Compound, Symmetry, System, Method, Result
orthorhombic BiCs5F2, #63, -, r²SCAN+rVV10, principal component of the electric field gradient at the bismuth site -23.4 ×10²¹ V/m²; electric field gradient asymmetry η at the bismuth nucleus 1; size of the Bi NMR quadrupolar coupling C_Q 239 MHz; Bi NQR frequency ν_NQR (highest line) 36.4 MHz; principal component of the electric field gradient at the fluorine site 0.94 ×10²¹ V/m²; electric field gradient asymmetry η at the fluorine nucleus 0.23
monoclinic C3GaNSi3, #6, -, HSE06, computed band-gap energy 3.60 eV
tetragonal SnTi2Zn, #139, -, r2SCAN, σ_abs/V for a small spherical nanoparticle in water at λ = 400–700 nm 16 μm²/μm³; σ_abs/V for a small spherical nanoparticle in water at λ = 700–1350 nm 6.2 μm²/μm³
Ba3GeP4, Pnma, -, r²SCAN+rVV10, electron effective mass 0.60 mₑ
tetragonal F6HfInTl, #102, -, r2SCAN, energy above the convex hull 61 meV per atom; E_coh 4.88 eV per atom; density ρ 5.42 g/cm³; formation energy per atom including spin-orbit coupling -3.064 eV per atom
tetragonal GaPt3Si4Sr2, #115, -, r2SCAN, electronic DOS at the Fermi energy 0.34 per eV per atom
Mg3Cu2, P-3m1, -, r2SCAN, mean Mg Bader volume 7.7 Å³; mean Cu Bader volume 33.4 Å³
tetragonal C2MnRuY, #119, -, r2SCAN, σ_abs/V for a small spherical nanoparticle in water at λ = 400–700 nm 16 μm²/μm³; σ_abs/V for a small spherical nanoparticle in water at λ = 700–1350 nm 4.7 μm²/μm³
monoclinic As2BaRh3, #12, -, r2SCAN, C46 10.4 GPa
orthorhombic CuH3IO6·H2O, #19, -, r²SCAN+rVV10, average Bader charge of Cu 1.28 e; average Bader charge of H 0.65 e; average Bader charge of I 3.64 e; average Bader charge of O -1.17 e
Li4Sn3S8, R-3m, 119Sn Mössbauer spectrum, r2SCAN, Sn Mössbauer isomer shift with respect to CaSnO3 or SnO2 1.05 mm/s; Sn quadrupole splitting -0.51 mm/s; principal component of the electric field gradient at the tin site 6.17 ×10²¹ V/m²; electric field gradient asymmetry η at the tin nucleus 0.02
tetragonal AsLaNi2Sb, #129, -, r2SCAN, mean atomic volume 18.7 Å³/atom
triclinic C5H6N10O, #2, -, HSE06, computed direct band gap 3.25 eV; computed SOC-corrected band gap 3.24 eV
triclinic C15H18N2O, #2, -, r²SCAN+rVV10, energy above the convex hull 150 meV per atom; E_coh 4.84 eV per atom; density ρ 1.31 g/cm³
cubic La3Pd6Zn2, #229, -, r2SCAN, shortest Pd–Zn bond length 2.66 angstrom; shortest La–Pd bond length 3.01 angstrom
orthorhombic ruthenium monosilicide (RuSi), #62, -, r2SCAN, mean atomic volume 13.4 Å³/atom